Computed values

r2SCAN run on YZnSn [No. 187] finished: crystal density = 6.44 g/cm3, formation energy ΔEcp relative to the most competing phases = 69 meV per atom, crystal binding energy relative to isolated atoms = 3.57 eV atom⁻¹, D(EF) = 0.36 per eV per atom
r2SCAN+rVV10 run on Sr2Ag2C12Se3 [P3] finished: crystal density = 4.47 g/cm3, crystal binding energy relative to isolated atoms = 6.30 eV atom⁻¹, D(EF) = 0.026 per eV per atom
HSE06 run on K2NbRhP2 [No. 72] finished: calculated Eg = 0.00 eV
r2SCAN+rVV10 run on LiMgBi [P63mc] finished: crystal density = 5.21 g/cm3, formation energy ΔEcp relative to the most competing phases = 66 meV per atom, crystal binding energy relative to isolated atoms = 2.45 eV atom⁻¹
PBE run on Li8SnB [No. 139] finished: calculated Eg = 0.00 eV
r2SCAN+U run on Mg6FeO8 [No. 225] finished: magnetization M = 0.00 Bohr magnetons per atom
r2SCAN run on LiMn2Ir4Si2 [I4/mmm] finished: atomic volume = 14.9 A^3/atom
r2SCAN+rVV10 run on Rh2SbTe2 [No. 12] finished: crystal density = 8.84 g/cm3, formation energy ΔEcp relative to the most competing phases = 23 meV per atom, crystal binding energy relative to isolated atoms = 4.37 eV atom⁻¹, D(EF) = 0.42 per eV per atom
PBE run on Eu4MnS5 [No. 79] finished: enthalpy of formation = -1.81 eV atom⁻¹
r2SCAN run on ScPtAl2 [Cmcm] finished: crystal density = 7.06 g/cm3, crystal binding energy relative to isolated atoms = 5.27 eV atom⁻¹, D(EF) = 0.37 per eV per atom
r2SCAN run on CrB-type YCo [No. 63] finished: calculated Eg = 0.00 eV
HSE06 run on Li2ZnO2 [No. 43] finished: calculated Eg = 4.23 eV
r2SCAN+rVV10 run on cadmium phosphorus triselenide (Cd2P2Se6) [No. 163] finished: atomic volume = 24.9 A^3/atom
G0W0 with spin-orbit coupling run on TlPbBiF6 [No. 143] finished: calculated Eg = 5.91 eV
r2SCAN run on LaMgAl2 [No. 63] finished: magnetization M = 0.00 Bohr magnetons per atom
r2SCAN run on CsPb [No. 134] finished: calculated Eg (direct) = 0.51 eV
r2SCAN run on KSrSb [No. 129] finished: crystal density = 3.11 g/cm3, crystal binding energy relative to isolated atoms = 2.67 eV atom⁻¹
r2SCAN+rVV10 run on CsSmMnSe3 [No. 63] (remark: 4f moments left out) finished: magnetization M = 0.00 Bohr magnetons per atom
r2SCAN run on Ca2NiFeO6 [No. 14] finished: largest site-resolved magnetic moment = 2.77 μ_B, net magnetization = 0.46 T, magnitude of the spin polarisation of the Fermi-level density of states = 100 %, lowest energy among non-FM spin configurations, referenced to FM = 18 meV per magnetic atom
r2SCAN run on trimagnesium dinitride (Mg3N2) [No. 164] finished: crystal density = 2.93 g/cm3, formation energy ΔEcp relative to the most competing phases = 133 meV per atom, crystal binding energy relative to isolated atoms = 3.73 eV atom⁻¹; vs lab value: Mg3N2 (Ia-3): cohesive energy 442.96 kcal/mol (enthalpy of atomisation at 298.15 K); Mg3N2 (cubic, Ia-3): density 2.71 g/cm³ (298 K)
r2SCAN+U run on KLiMnO3 [No. 12] finished: enthalpy of formation = -1.95 eV atom⁻¹
r2SCAN run on Ba5La3As6 [No. 146] finished: enthalpy of formation = -1.46 eV atom⁻¹
r2SCAN run on Sr2MnGaO5 [No. 1] finished: magnetization M = 0.00 Bohr magnetons per atom
r2SCAN run on Bi3O3(OH)F2 [No. 1], spin polarisation off finished: crystal density = 7.04 g/cm3, crystal binding energy relative to isolated atoms = 3.79 eV atom⁻¹
PBE run on PbI2 [P3m1] finished: magnetization M = 0.00 Bohr magnetons per atom
rev-vdW-DF2 run on NaOs2O2Br6 [No. 71] finished: atomic volume = 23.2 A^3/atom
r2SCAN+D4 run on CHP [No. 107] finished: enthalpy of formation = 0.83 eV atom⁻¹
r2SCANh run on Sr3CaTa2O9 [No. 164] finished: magnetization M = 0.00 Bohr magnetons per atom
r2SCAN run on Lu2TcO5 [No. 12] finished: calculated Eg = 1.96 eV
HSE06 run on CsCuO2 [No. 63] finished: calculated Eg = 3.07 eV
r2SCAN run on Ti2Pt [No. 140] finished: crystal density = 9.42 g/cm3, formation energy ΔEcp relative to the most competing phases = 117 meV per atom, crystal binding energy relative to isolated atoms = 5.71 eV atom⁻¹, D(EF) = 0.92 per eV per atom
HSE06 run on zinc tin diphosphide (ZnSnP2) [No. 26] finished: calculated Eg = 1.41 eV; vs lab value: ZnSnP2 (I-42d): band gap 1.45 eV (298 K)